Computed values

| Formula | Symmetry | System | Functional | Result |
|---|---|---|---|---|
| InSe (indium monoselenide) | #139 | - | r2SCAN | N(E) within ~0.2 eV of EF 0.204 states/eV per atom; average Fermi velocity 3.132 10⁵ m/s |
| A15 Cr₃Ge | - | ε_biax = -2% in the (001) plane | MS2 | N(E) within ~0.2 eV of EF 0.709 states/eV per atom; E(ε) − E(0) 16.77 meV atom⁻¹; average in-plane normal stress (+ tensile, − compressive) -12.06 GPa |